Simulation summary

| Formula | Symmetry | Theory | Remark | Result |
|---|---|---|---|---|
| (0001) magnesium hafnate surface | R-3 | band alignment in G0W0 (on r2SCAN's bands) | about 1.4 eV more on a face of like energy | G₀W₀ ionization energy (IE) of the lowest-energy facet 7.42 eV; G0W0 electron affinity of the most stable surface -0.20 eV |
| (111) lutetium scandate surface | Ibca | band alignment in G0W0 (on r2SCAN's bands) | - | G₀W₀ ionization energy (IE) of the lowest-energy facet 7.61 eV; G0W0 electron affinity 1.30 eV |